optB88-vdW//r2SCAN+rVV10 predicts that the reaction O-H* + MoO2Cl2 → O-MoO2Cl* + HCl at a full inhibitor layer of (dimethylamino)trimethylsilane (bound by SiMe3(NMe2) + H* → SiC3H9* + C2H7N; 2.8 per nm²) on non-crystalline SiO2 with 4.1 surface OH groups per square nanometer (surface cell area 1.45 nm²) (remark: not checked against measurements; one patch of a glass that a learned potential made; the slab has a lower form) has an energy of the transition state with respect to the separated reactants of 0.72 eV, an activation barrier from the adsorbed state of 1.29 eV, a reaction energy from the separated reactants to the adsorbed products of 0.05 eV and a reaction energy between isolated reactants and isolated products of 0.28 eV. rev-vdW-DF2 on r2SCAN+rVV10 geometries gives the reaction Si-C + HBr → Si-Br + H-C of one molecule with one Si-C bond in hydrogenated amorphous SiCN with 39 atomic percent hydrogen (simulated as Si36N22C28H54) (one site picked for a low-lying TS, d(Si–C) = 1.92 Å, attacked Si bound to 2 N + 2 C, leaving C to 1 H + 3 Si, ∠Si–C–X = 93°, 102°, 146°) (remark: barely checked against measurements; the glass is a bond-switching model; probably about 0.2 eV too low, to judge by coupled cluster on molecules; the highest of 2 saddles) an E(TS) − E(free molecule) − E(empty glass) of -0.19 eV and an activation energy relative to the molecule's lowest-energy state next to the bond of 0.34 eV. r2SCAN+rVV10 gives the reaction [C11H19O2]* + Hf(NMe2)4 → NMe2* + [C11H19O2]Hf(NMe2)3 (Hf(NMe2)4 = tetrakis(dimethylamido)hafnium) at a full inhibitor layer of 2,2,6,6-tetramethyl-3,5-heptanedione (enol) (bound by Hthd + NH2* → C11H19O2* + NH3; 1.7 per nm²), less one molecule per cell, on amorphous Si3N4 with 4.3 NH2 and 4.3 NH per nm² (1.16 nm² cell) (remark: not checked against measurements; from a constrained structure, not a true saddle; its edge-sharing tetrahedra may be unusually reactive; one patch of a glass that a learned potential made; other bonds change too; the reference layer relaxed to a lower form; the slab has a lower form) an energy of the transition state with respect to the separated reactants of 4.03 eV and an activation barrier from the adsorbed state of 5.08 eV. optB88-vdW//r2SCAN+rVV10 predicts that the reaction O-H* + MoCl5 → O-MoCl4* + HCl at a full inhibitor layer of HCOOH (bound by HCOOH + OH* → CHO2* + H2O; 4.5 per nm²) on amorphous Al2O3 with 7.2 OH per nm² (1.11 nm² cell) (remark: not checked against measurements; an unconfirmed saddle; one patch of a glass that a learned potential made; other bonds change too; the slab has a lower form) has an energy of the transition state with respect to the separated reactants of 0.77 eV, an activation barrier from the adsorbed state of 2.24 eV and an increase in TS energy caused by the inhibitor, relative to the uninhibited surface, each at its best site of 2.00 eV. rev-vdW-DF2 on r2SCAN+rVV10 geometries predicts that the reaction Si-O + HF → Si-F + H-O of one molecule with one Si-O bond in phosphosilicate glass (PSG) with P:Si = 1:8 (Si32P4O74 model) (lowest located in a site search for this bond type) (remark: barely checked against measurements; the glass is a bond-switching model; probably about 0.2 eV too low, to judge by coupled cluster on molecules; the molecule may have easier ways to react) has an E(TS) − E(free molecule) − E(empty glass) of 0.46 eV. rev-vdW-DF2//r2SCAN+rVV10 predicts that the reaction RuO4 → RuO3* + O* (with further changes of bonds, opening one of the surface's Si-Si bonds, with one of its O inserted into a bond of the surface) on H/Si(100)-(2×1) at one H per dimer atom (surface cell area 1.18 nm²) (remark: r2SCAN+rVV10 missed its lab check on barriers; a higher saddle may lie on the way; a spin crossing wasn't calculated; a structure isn't fully relaxed; an unconfirmed saddle; other bonds change too; the path was followed in a higher electronic state) has an energy of the transition state with respect to the separated reactants of -3.49 eV and a largest barrier from any local minimum along the path of 0.28 eV. optB88-vdW//r2SCAN+rVV10 predicts that the reaction Hf(NMe2)4 → C8H23HfN4* + H* (by C-H scission; Hf(NMe2)4 = tetrakis(dimethylamido)hafnium) at a full inhibitor layer of methanethiol (bound by MeSH → CH3S* + ½ H2; 6.1 per nm²), less one molecule per cell, on clean Cu(111) (surface cell area 1.48 nm²) (remark: not checked against measurements; the inhibitors move aside, over an unknown barrier) has an energy of the transition state with respect to the separated reactants of 0.02 eV and an activation barrier from the adsorbed state of 0.66 eV. r2SCAN+rVV10 predicts that the reaction [C2H2N3]H* + HfCp(NMe2)3 → [C2H2N3]Hf(C5H5)(NMe2)2* + HNMe2 (HfCp(NMe2)3 = (cyclopentadienyl)tris(dimethylamido)hafnium) at a full inhibitor layer of 1,2,4-triazole (bound by triazole → C2H3N3*; 3.8 per nm²), less one molecule per cell, on clean Ru(0001) (surface cell area 1.57 nm²) (remark: not checked against measurements; an unconfirmed saddle) has an energy of the transition state with respect to the separated reactants of -1.10 eV and an activation barrier from the adsorbed state of 0.24 eV.